- zinc peroxide (ZnO2) [Pa-3], In substitutional on Zn, 1/16 substitution: rev-vdW-DF2 (remark: doubtful: it includes the strain energy of another functional's geometry) substitution energy 0.10 eV
- kesterite-type CZTS, Re substitutional on Cu (site 2 of 2), 1/8 substitution: r2SCAN substitution energy 3.31 eV
- HgZnTe2 [P2], Li substituting for Zn (site 2 of 2), 1 in 6: HSE06 (remark: doubtful: it includes the strain energy of another functional's geometry) substitution energy 0.21 eV
- AlGaNSb [Cc], C substitutional on N, 1/8 substitution: r2SCAN+D4 (remark: doubtful: it includes the strain energy of another functional's geometry) substitution energy 2.34 eV
- AlCuPt2 [P4/mmm], As substitutional on Al, 1/8 substitution: r2SCAN substitution energy 2.86 eV
- zirconium trisulfide (ZrS3) [P2_1/m], C substitutional on S (site 1 of 3), 1/24 substitution: vdW-DF-C09 (remark: doubtful: it includes the strain energy of another functional's geometry) substitution energy 4.59 eV
- Al4NiPt4Ru3 [Cm], Cu substitutional on Pt (next to 3 Al and 5 Ru), 1/12 substitution: r2SCAN+SOC (remark: doubtful: it includes the strain energy of another functional's geometry) substitution energy 1.29 eV
- zinc telluride (ZnTe), Zr substitutional on Zn, 1/16 substitution: BEEF-vdW substitution energy 1.20 eV
- Ba2MnO4 [I4/mmm], Rb substitutional on Ba, 1/10 substitution: HSE06 (remark: not the ground state) substitution energy 5.18 eV
- In3S4 [I4_1/amd], Bi substitutional on In (4-fold site), 1/12 substitution: LDA (remark: doubtful: it includes the strain energy of another functional's geometry) substitution energy 1.10 eV
- N2SiTi3 [P6_3/mmc], Ge substitutional on Si, 1/8 substitution: PET-OMAD-S (machine-learned potential) substitution energy 0.16 eV
- PdSc2Zn5 [P2_1/m], Y substitutional on Sc (10-fold site), 1/8 substitution: HSE06 (remark: doubtful: it includes the strain energy of another functional's geometry) substitution energy 0.06 eV
- GeHfTi [P4/nmm], Zr substitutional on Hf, 1/8 substitution: MACE-MPA-0 (machine-learned potential) substitution energy -0.20 eV
- YSc2In3N6 [Pmm2], Cd substituting for In (site 1 of 3), 1 in 6: r2SCAN+SOC substitution energy 1.79 eV
- Ruddlesden-Popper barium orthostannate [I4/mmm], As substitutional on O (next to 1 Sn), 1/20 substitution: PBEsol substitution energy 6.02 eV
- Ag2AuGeSe4 [I-4], Cd substitutional on Ag (site 2 of 2), 1/8 substitution: r2SCAN substitution energy -1.29 eV
- t-hafnium oxide, Fe substitutional on Hf, 1/16 substitution: r2SCAN+rVV10 substitution energy 8.17 eV
- NiAs-type PtSn [P63/mmc], As substituting for Sn, 1 in 24: HSE06 substitution energy 0.93 eV
- O6PtRa2Sc [Fm-3m], Ni substitutional on Pt, 1/4 substitution: PBEsol (remark: doubtful: the cells may be in different spin or electronic states, so their differences needn't come from the stated change) substitution energy 1.08 eV
- AgBa2In4Zn3 [C222], Cd substitutional on In (site 2 of 3), 1/12 substitution: PET-MAD-S 1.6 (machine-learned potential) substitution energy 0.37 eV
- braggite (PdPt3S4), Bi substitutional on S, 1/16 substitution: r2SCAN substitution energy 2.67 eV
- HgP2Sr2 [Cmc2_1], As substitutional on P (8-fold site), 1/12 substitution: OFR2 (remark: doubtful: it includes the strain energy of another functional's geometry) substitution energy -0.13 eV
- A15 Mo3Ge [Pm-3n], Ti substituting for Mo, 1 in 24: PET-OMat-S (machine-learned potential) substitution energy -0.96 eV
- ZnTa2O6 [P42/mnm], Nb substituting for Zn, 1 in 4: HSE06 (remark: doubtful: the cell isn't fully relaxed) substitution energy 0.21 eV
- Mo5Nb2Ta [I4/mmm], Zr substitutional on Nb, 1/8 substitution: r2SCAN+SOC (remark: doubtful: it includes the strain energy of another functional's geometry) substitution energy 0.52 eV
- Ag2BeSe4Sn [I-42m], Zn substitutional on Be, 1/4 substitution: HSE06 (remark: doubtful: it includes the strain energy of another functional's geometry) substitution energy 0.01 eV
- LiNbO3-type lithium tantalate, Sc substitutional on Li, 1/8 substitution: r2SCAN+rVV10 substitution energy 0.02 eV
- As2In7P2Sb3 [Cm], Bi substitutional on As (site 2 of 2), 1/6 substitution: MACE-MPA-0 (machine-learned potential) substitution energy 0.70 eV
- Mg7In [C2/m], Zn substituting for In, 1 in 4: HSE06 substitution energy 0.47 eV
- stannite Cu2ZnGeSe4 [I-42m], Al substituting for Cu, 1 in 10: LDA (remark: doubtful: it includes the strain energy of another functional's geometry) substitution energy -0.10 eV
- Cu4Ga2MnTi [P4/mmm], W substitutional on Ti, 1/4 substitution: PBEsol substitution energy 2.29 eV
- NbSe8TaW2 [P3m1], Mo substitutional on W (site 2 of 2), 1/8 substitution: LDA (remark: doubtful: it includes the strain energy of another functional's geometry) substitution energy -0.36 eV